Relaxed structures from a DFT study of O on C's site at the C core of the 90° Shockley partial in SiC (F-43m)

They can include metastable forms and reference structures, such as a clean host or a free molecule. Learned potentials proposed many of the starting structures, and made any amorphous part.

The defect in the dipole's cell (C287OSi288, charge +2, net moment 2 μB), relaxed in r2SCAN:
576
Lattice="15.0888 -15.1411 0.0158 16.9147 15.1411 -0.0209 0 0 12.3218" pbc="T T T"
C 8.442 -7.892 0.011
Si 15.608 -7.255 0.006
Si 20.909 -7.248 0.004
C 15.641 -5.364 0.008
C 20.93 -5.369 0.011
Si 22.701 -4.773 0.018
Si 6.604 -4.703 0.007
Si 17.424 -4.737 0.01
C 22.751 -2.85 0.018
C 27.862 -2.921 -0.002
C 6.53 -2.808 0.002
C 12.187 -2.825 0.003
C 17.52 -2.847 0.011
Si 2.884 -2.2 0.003
Si 14.024 -2.201 0.008
Si 19.301 -2.226 0.019
C 2.632 -0.31 0.021
C 14.276 -0.316 0.009
C 19.527 -0.334 -0.002
Si 16.072 0.324 0.003
Si 21.301 0.277 0.016
Si 6.049 0.369 0.018
C 16.268 2.209 0.005
C 27.275 2.156 -0.007
C 11.064 2.347 -0.005
Si 18.065 2.846 0.006
Si 12.822 2.901 0.002
C 18.15 4.732 0.003
C 23.542 4.661 0.019
C 12.865 4.764 0.006
Si 25.351 5.32 -0.003
Si 14.63 5.378 0.003
Si 19.946 5.353 0.005
C 19.968 7.248 -0.001
C 9.342 7.252 -0.004
C 14.639 7.254 0.002
Si 11.111 7.853 0.017
Si 16.404 7.887 -0.004
Si 21.758 7.88 0.001
C 11.091 9.714 0.041
C 16.37 9.773 -0.011
C 21.735 9.783 -0.01
Si 12.84 10.352 -0.002
Si 18.134 10.406 -0.014
Si 24.542 -2.319 0.147
Si 10.919 0.505 0.127
Si 23.54 2.734 0.054
C 25.051 -0.503 0.567
Si 8.797 0.514 1.181
C 26.594 -0.494 1.291
C 13.062 -12.935 1.535
Si 14.822 -12.293 1.542
C 14.743 -10.405 1.544
C 20.034 -10.363 1.531
Si 11.135 -9.806 1.545
Si 16.509 -9.769 1.545
C 11.131 -7.889 1.543
C 16.493 -7.883 1.545
C 21.779 -7.874 1.54
Si 12.93 -7.256 1.546
Si 23.548 -7.283 1.547
Si 18.262 -7.25 1.546
C 12.964 -5.354 1.548
C 18.291 -5.367 1.548
C 7.551 -5.304 1.543
Si 9.367 -4.669 1.508
Si 14.767 -4.733 1.55
C 20.141 -2.868 1.55
C 3.832 -2.817 1.549
C 9.407 -2.734 1.454
Si 26.975 -2.329 1.538
Si 11.328 -2.159 1.53
C 22.141 -0.384 1.484
C 16.895 -0.319 1.55
Si 18.694 0.318 1.548
Si 30.195 0.313 1.5
C 3.266 2.23 1.529
C 13.64 2.22 1.545
C 18.94 2.2 1.545
C 8.447 2.323 1.469
Si 26.277 2.727 1.538
Si 4.983 2.911 1.513
Si 15.419 2.852 1.548
Si 10.2 2.954 1.529
C 15.494 4.736 1.544
C 20.843 4.702 1.542
C 26.244 4.662 1.53
C 10.219 4.8 1.54
Si 6.698 5.41 1.51
Si 11.991 5.383 1.545
Si 17.273 5.369 1.544
C 22.668 7.243 1.542
C 17.293 7.257 1.538
Si 13.753 7.872 1.544
Si 19.074 7.887 1.537
C 13.723 9.747 1.541
C 19.047 9.783 1.53
Si 15.472 10.393 1.529
Si 20.826 10.424 1.529
C 15.385 12.278 1.514
Si 17.122 12.927 1.515
C 16.908 14.82 1.509
Si 7.546 -7.239 1.553
C 23.543 -5.429 1.553
Si 20.063 -4.754 1.553
Si 25.3 -4.836 1.615
C 14.868 -2.838 1.554
Si 21.91 -2.273 1.568
Si 5.614 -2.153 1.563
Si 16.678 -2.207 1.554
C 5.342 -0.261 1.608
C 11.731 -0.297 1.591
Si 3.481 0.346 1.556
Si 13.487 0.334 1.564
C 24.378 2.099 1.641
Si 20.774 2.805 1.552
Si 22.654 5.32 1.561
C 11.992 7.243 1.553
C 25.267 -2.993 1.693
Si 23.913 0.234 1.836
C 9.085 -0.277 2.912
Si 27.423 0.267 2.935
Si 8.594 -2.114 3.027
C 29.297 -0.337 2.992
Si 21.33 0.274 3.042
C 27.251 2.163 3.047
Si 29.042 2.82 3.049
Si 7.58 2.958 3.018
C 7.581 4.807 3.045
Si 14.478 12.915 3.041
C 15.722 -12.926 3.081
Si 17.468 -12.282 3.087
C 12.055 -10.422 3.081
C 17.399 -10.4 3.085
Si 13.838 -9.782 3.083
Si 19.151 -9.756 3.081
C 8.444 -7.888 3.09
C 13.826 -7.887 3.084
C 19.134 -7.885 3.084
Si 15.609 -7.256 3.085
Si 20.896 -7.27 3.083
Si 10.238 -7.235 3.081
C 15.645 -5.365 3.087
C 20.905 -5.412 3.089
C 10.257 -5.305 3.07
Si 22.67 -4.843 3.093
Si 12.079 -4.708 3.088
Si 17.429 -4.736 3.089
Si 6.655 -4.647 3.089
C 22.676 -3.015 3.088
C 27.859 -2.905 3.083
C 12.158 -2.805 3.099
C 17.53 -2.847 3.089
C 6.65 -2.674 3.088
Si 2.876 -2.203 3.082
Si 14.015 -2.195 3.098
Si 19.317 -2.224 3.092
C 2.638 -0.309 3.082
C 14.274 -0.309 3.12
C 19.534 -0.334 3.076
Si 0.834 0.324 3.063
Si 16.08 0.326 3.105
Si 10.861 0.356 3.1
C 11.011 2.242 3.064
C 16.274 2.212 3.088
C 21.653 2.154 3.102
C 5.827 2.35 3.065
Si 18.074 2.846 3.089
Si 12.788 2.859 3.081
C 12.846 4.735 3.084
C 18.156 4.735 3.084
C 23.547 4.676 3.12
Si 25.355 5.325 3.079
Si 9.343 5.409 3.074
Si 14.619 5.364 3.084
Si 19.954 5.355 3.085
C 14.633 7.243 3.082
C 9.339 7.262 3.081
C 19.98 7.259 3.077
Si 11.112 7.849 3.097
Si 16.4 7.881 3.078
Si 21.774 7.899 3.079
C 11.097 9.7 3.118
C 16.368 9.768 3.07
C 21.767 9.823 3.07
Si 12.836 10.357 3.083
Si 18.132 10.402 3.068
C 18.037 12.293 3.056
Si 24.364 -2.349 3.246
Si 6.003 0.506 3.196
Si 23.536 2.756 3.175
C 23.851 -0.514 3.693
Si 8.119 0.52 4.269
C 22.316 -0.501 4.414
C 26.76 -0.381 4.507
C 13.046 -12.939 4.61
Si 14.815 -12.299 4.619
C 14.739 -10.409 4.624
C 20.033 -10.361 4.63
Si 11.155 -9.781 4.622
Si 16.506 -9.772 4.625
C 11.143 -7.874 4.619
C 16.491 -7.886 4.626
C 21.78 -7.874 4.624
Si 18.26 -7.253 4.625
Si 23.548 -7.276 4.639
Si 7.546 -7.237 4.631
Si 12.938 -7.249 4.623
C 12.972 -5.351 4.623
C 18.289 -5.373 4.628
C 23.547 -5.421 4.645
C 7.552 -5.305 4.629
Si 20.061 -4.765 4.628
Si 9.365 -4.67 4.623
Si 14.775 -4.731 4.627
C 20.139 -2.889 4.629
C 3.817 -2.833 4.618
C 14.882 -2.84 4.63
C 9.401 -2.736 4.622
Si 21.911 -2.327 4.615
Si 26.973 -2.274 4.608
Si 5.585 -2.156 4.624
Si 16.694 -2.205 4.631
C 16.931 -0.318 4.635
Si 3.428 0.342 4.636
Si 18.737 0.317 4.623
Si 30.166 0.309 4.555
C 3.26 2.231 4.616
C 13.63 2.222 4.627
C 18.945 2.204 4.628
C 8.437 2.325 4.555
Si 20.772 2.818 4.63
Si 26.348 2.808 4.62
Si 4.981 2.915 4.62
Si 10.193 2.914 4.6
Si 15.417 2.851 4.626
C 15.492 4.735 4.625
C 20.841 4.715 4.629
C 26.284 4.71 4.612
C 10.214 4.776 4.611
Si 22.65 5.339 4.642
Si 6.699 5.408 4.597
Si 11.985 5.373 4.625
Si 17.274 5.367 4.624
C 11.99 7.234 4.632
C 17.292 7.254 4.619
C 22.667 7.255 4.624
Si 13.752 7.866 4.622
Si 19.074 7.881 4.618
C 13.724 9.739 4.616
C 19.044 9.776 4.609
Si 15.471 10.395 4.606
Si 20.821 10.415 4.609
C 15.381 12.284 4.588
Si 17.121 12.929 4.592
C 16.902 14.823 4.573
Si 25.309 -4.829 4.67
C 25.288 -2.978 4.712
Si 11.291 -2.159 4.654
C 5.189 -0.286 4.675
C 11.567 -0.27 4.697
Si 13.43 0.343 4.655
C 24.563 2.139 4.718
Si 25.016 0.256 4.893
C 7.827 -0.286 5.98
Si 27.585 0.262 6.049
C 27.86 -2.921 6.144
Si 8.323 -2.147 6.099
C 19.644 -0.338 6.124
C 29.376 -0.341 6.109
Si 21.522 0.265 6.081
C 21.695 2.154 6.148
C 27.276 2.156 6.147
C 5.875 2.26 6.144
Si 29.053 2.83 6.142
Si 7.585 2.945 6.107
C 7.579 4.797 6.132
C 16.369 9.774 6.149
Si 18.134 10.406 6.147
C 18.041 12.297 6.137
Si 14.484 12.906 6.127
C 15.716 -12.926 6.162
Si 17.462 -12.281 6.168
C 12.06 -10.415 6.164
C 17.399 -10.395 6.166
Si 13.841 -9.777 6.166
Si 19.15 -9.738 6.163
C 8.446 -7.884 6.172
C 13.827 -7.882 6.166
C 19.141 -7.865 6.165
Si 15.611 -7.253 6.167
Si 10.244 -7.243 6.161
Si 20.908 -7.248 6.164
C 15.647 -5.361 6.169
C 20.931 -5.374 6.171
C 10.273 -5.329 6.15
Si 22.703 -4.778 6.185
Si 6.604 -4.703 6.168
Si 12.091 -4.717 6.163
Si 17.434 -4.733 6.168
C 22.761 -2.89 6.188
C 6.53 -2.807 6.164
C 12.191 -2.823 6.165
C 17.542 -2.842 6.17
Si 2.884 -2.2 6.165
Si 14.029 -2.199 6.169
Si 19.34 -2.221 6.162
C 2.633 -0.31 6.182
C 14.285 -0.314 6.173
Si 0.82 0.323 6.153
Si 16.087 0.325 6.164
Si 6.049 0.369 6.181
C 16.274 2.211 6.167
C 11.062 2.348 6.156
Si 18.076 2.844 6.164
Si 23.555 2.764 6.206
Si 12.82 2.903 6.164
C 18.154 4.731 6.166
C 23.553 4.682 6.178
C 12.864 4.765 6.167
Si 19.952 5.347 6.169
Si 25.358 5.331 6.156
Si 9.343 5.398 6.152
Si 14.629 5.38 6.165
C 19.971 7.245 6.163
C 9.339 7.254 6.163
C 14.638 7.255 6.163
Si 11.11 7.848 6.173
Si 16.404 7.888 6.158
Si 21.759 7.881 6.163
C 11.092 9.705 6.19
C 21.736 9.784 6.152
Si 12.838 10.351 6.152
Si 24.541 -2.33 6.297
Si 10.917 0.507 6.288
C 25.082 -0.511 6.663
Si 8.796 0.515 7.344
C 26.61 -0.502 7.432
C 9.408 -2.734 7.614
C 8.446 2.323 7.631
C 13.059 -12.936 7.696
Si 14.82 -12.294 7.703
C 14.743 -10.405 7.705
C 20.034 -10.361 7.692
Si 11.138 -9.804 7.705
Si 16.509 -9.768 7.706
C 11.134 -7.887 7.704
C 16.496 -7.881 7.707
C 21.778 -7.87 7.703
Si 12.933 -7.254 7.707
Si 23.545 -7.277 7.718
Si 7.548 -7.238 7.715
Si 18.265 -7.246 7.706
C 12.968 -5.352 7.709
C 18.298 -5.363 7.709
C 23.541 -5.418 7.731
C 7.552 -5.303 7.705
Si 9.368 -4.668 7.669
Si 14.772 -4.731 7.709
Si 20.072 -4.746 7.71
C 20.162 -2.859 7.712
C 3.832 -2.817 7.71
C 14.878 -2.836 7.713
Si 21.939 -2.255 7.718
Si 26.984 -2.336 7.686
Si 5.613 -2.152 7.725
Si 11.329 -2.158 7.689
Si 16.694 -2.205 7.707
C 22.21 -0.372 7.724
C 16.936 -0.318 7.7
Si 3.481 0.347 7.718
Si 13.489 0.335 7.721
Si 18.759 0.312 7.673
Si 30.186 0.312 7.656
C 3.265 2.231 7.69
C 13.64 2.222 7.705
C 18.959 2.195 7.701
Si 26.284 2.733 7.693
Si 20.795 2.789 7.703
Si 4.983 2.912 7.675
Si 15.42 2.854 7.705
Si 10.199 2.955 7.691
C 15.493 4.737 7.705
C 20.852 4.692 7.713
C 26.251 4.667 7.69
C 10.218 4.801 7.702
Si 22.659 5.321 7.722
Si 6.698 5.412 7.672
Si 11.99 5.384 7.706
Si 17.273 5.369 7.703
C 11.991 7.244 7.714
C 22.67 7.244 7.705
C 17.293 7.258 7.699
Si 13.752 7.873 7.704
Si 19.074 7.887 7.698
C 13.72 9.749 7.699
C 19.046 9.783 7.691
Si 15.47 10.395 7.689
Si 20.825 10.424 7.691
C 15.381 12.28 7.672
Si 17.12 12.928 7.675
C 16.903 14.82 7.668
Si 25.31 -4.854 7.763
C 25.292 -3.028 7.823
C 5.341 -0.261 7.769
C 11.732 -0.296 7.751
C 24.396 2.119 7.785
Si 24.027 0.251 7.933
C 9.086 -0.277 9.072
Si 27.417 0.258 9.099
C 15.722 -12.925 9.242
Si 17.468 -12.28 9.248
C 12.054 -10.425 9.243
C 17.401 -10.397 9.246
Si 13.838 -9.783 9.244
Si 19.153 -9.751 9.242
C 13.826 -7.887 9.245
C 19.139 -7.876 9.246
Si 15.61 -7.256 9.246
Si 20.902 -7.257 9.245
Si 10.239 -7.236 9.241
C 15.647 -5.364 9.248
C 10.257 -5.306 9.231
Si 12.08 -4.708 9.247
Si 17.431 -4.735 9.248
C 27.859 -2.903 9.245
C 17.534 -2.845 9.25
C 6.65 -2.675 9.249
Si 2.874 -2.202 9.243
Si 19.319 -2.226 9.244
Si 8.595 -2.114 9.187
C 2.636 -0.308 9.242
C 19.555 -0.335 9.244
C 29.294 -0.337 9.155
Si 0.83 0.324 9.223
Si 16.088 0.326 9.249
Si 21.328 0.276 9.213
C 11.011 2.242 9.225
C 16.277 2.211 9.243
C 27.247 2.157 9.209
C 5.827 2.352 9.226
Si 18.076 2.844 9.239
Si 29.04 2.816 9.21
Si 12.788 2.86 9.24
Si 7.579 2.959 9.179
C 12.846 4.737 9.245
C 18.157 4.733 9.241
C 7.581 4.809 9.207
Si 25.357 5.321 9.239
Si 9.344 5.409 9.237
Si 14.618 5.365 9.244
Si 19.954 5.353 9.244
C 14.632 7.245 9.243
C 9.34 7.263 9.245
C 19.979 7.257 9.238
Si 16.399 7.882 9.238
Si 21.774 7.897 9.241
C 16.366 9.769 9.23
C 21.766 9.822 9.231
Si 12.837 10.357 9.244
Si 18.13 10.404 9.228
C 18.035 12.294 9.217
Si 14.478 12.916 9.202
C 8.444 -7.891 9.252
C 20.915 -5.387 9.255
Si 22.678 -4.8 9.269
Si 6.655 -4.648 9.25
C 22.698 -2.918 9.287
C 12.16 -2.805 9.258
Si 14.017 -2.194 9.253
C 14.28 -0.309 9.272
Si 10.861 0.356 9.259
C 21.669 2.121 9.3
Si 23.551 2.746 9.333
C 23.548 4.667 9.281
Si 11.114 7.849 9.26
C 11.098 9.699 9.281
Si 24.458 -2.364 9.364
Si 6.004 0.506 9.358
C 24.366 -0.539 9.558
Si 8.117 0.52 10.428
C 26.794 -0.385 10.706
Si 30.163 0.308 10.719
C 8.438 2.325 10.715
C 16.9 14.823 10.735
C 13.044 -12.94 10.773
Si 14.814 -12.299 10.781
C 14.739 -10.409 10.785
C 20.034 -10.358 10.791
Si 11.153 -9.786 10.784
Si 16.507 -9.771 10.786
C 11.14 -7.878 10.78
C 16.492 -7.884 10.787
C 21.782 -7.868 10.785
Si 12.936 -7.252 10.784
Si 18.261 -7.251 10.786
Si 23.55 -7.271 10.799
Si 7.545 -7.242 10.792
C 12.97 -5.353 10.783
C 18.288 -5.369 10.791
C 23.55 -5.408 10.807
C 7.551 -5.308 10.79
Si 20.057 -4.762 10.794
Si 25.317 -4.827 10.84
Si 9.364 -4.672 10.783
Si 14.772 -4.733 10.787
C 20.129 -2.875 10.801
C 3.816 -2.833 10.778
C 14.877 -2.841 10.788
C 9.401 -2.738 10.782
Si 21.878 -2.322 10.81
Si 26.989 -2.278 10.784
Si 5.584 -2.156 10.784
Si 11.291 -2.16 10.813
Si 16.684 -2.207 10.788
O 21.86 -0.504 10.791
C 5.187 -0.285 10.836
C 16.914 -0.32 10.788
Si 3.427 0.342 10.797
Si 13.431 0.342 10.811
Si 18.7 0.321 10.78
C 3.261 2.232 10.777
C 13.63 2.221 10.785
C 18.933 2.202 10.786
Si 15.417 2.849 10.783
Si 20.753 2.821 10.794
Si 26.348 2.798 10.784
Si 4.981 2.917 10.78
Si 10.194 2.912 10.76
C 15.491 4.734 10.784
C 20.837 4.711 10.789
C 26.279 4.701 10.775
C 10.215 4.774 10.771
Si 22.648 5.33 10.803
Si 6.7 5.411 10.757
Si 11.986 5.374 10.787
Si 17.272 5.366 10.781
C 11.991 7.237 10.797
C 22.666 7.247 10.785
C 17.291 7.254 10.778
Si 13.752 7.868 10.784
Si 19.072 7.883 10.777
C 13.723 9.742 10.78
C 19.043 9.777 10.768
Si 15.47 10.395 10.769
Si 20.82 10.416 10.769
C 15.379 12.286 10.752
Si 17.12 12.93 10.753
C 25.299 -2.978 10.886
C 11.568 -0.271 10.856
C 24.551 2.12 10.884
Si 25.03 0.258 11.064
C 7.827 -0.286 12.14
Si 27.594 0.267 12.24
C 15.716 -12.926 12.323
Si 17.462 -12.281 12.328
C 12.058 -10.416 12.325
C 17.4 -10.395 12.327
Si 13.84 -9.778 12.327
Si 19.15 -9.738 12.324
C 13.825 -7.883 12.326
C 19.141 -7.864 12.326
Si 10.241 -7.248 12.322
C 10.27 -5.333 12.311
Si 12.088 -4.72 12.324
Si 8.323 -2.148 12.259
C 29.382 -0.341 12.281
Si 0.821 0.323 12.314
C 21.656 2.125 12.299
C 5.876 2.26 12.304
Si 29.053 2.831 12.305
Si 7.586 2.944 12.266
C 7.58 4.797 12.291
Si 9.345 5.396 12.31
C 18.041 12.297 12.298
Si 14.487 12.905 12.296
